Simulation summary

Calculations on CaIr₅Zn₇ (space group Imm2) with r²SCAN yield an interband ε2 (3 eV) of 10 and an interband ε2 (5 eV) of 7.3.

Calculations on BaMg₂GaGe (space group I4mm) with r²SCAN yield an interband ε2 (0.5 eV) of 10, an interband ε2 (0.75 eV) of 11, an interband ε2 (1 eV) of 19, an interband ε2 (1.25 eV) of 21, an interband ε2 (1.5 eV) of 21 and an interband ε2 (2 eV) of 16.

With r²SCAN, we obtain for LaRhPdSnSb (space group P4/nmm) an interband ε2 (3 eV) of 8.3 and an interband ε2 (5 eV) of 7.6.

With r2SCAN+rVV10, we obtain for RuIrTe₆ (space group P-1) an interband ε2 (3 eV) of 22 and an interband ε2 (5 eV) of 6.9.